We ran DFT-PBEsol on a two-dimensional GeS monolayer with the SnS-type lattice (at +2% strain along the armchair axis with the other axis held, uniform polarization reversal at fixed lattice) (remark: not checked against measurements) and found that its switching barrier E_b is 127.15 meV per 4-atom cell.